Calculated properties

Ca3V2O8 (space group C2/m); r²SCAN; density 3.46 g/cm^3; formation energy with respect to competing phases 0 meV per atom; cohesive energy per atom 6.02 eV/atom; vs observed: Ca3V2O8 (II, trigonal, R3c): density = 3.172 g/cm³
Heusler Co2FeSn (space group Fm-3m); r²SCAN; density 9.17 g/cm^3; formation energy with respect to competing phases 59 meV per atom; cohesive energy per atom 4.40 eV/atom; density of states at the Fermi level 0.14 per eV per atom
Mg2In2Te5 (space group P-3m1); r2SCAN+rVV10; density 5.24 g/cm^3; formation energy with respect to competing phases 20 meV per atom; cohesive energy per atom 3.06 eV/atom
Sr3CrSe5 (space group P6_3/mcm); r²SCAN; density 5.21 g/cm^3; formation energy with respect to competing phases 97 meV per atom; cohesive energy per atom 4.11 eV/atom; density of states at the Fermi level 0.06 per eV per atom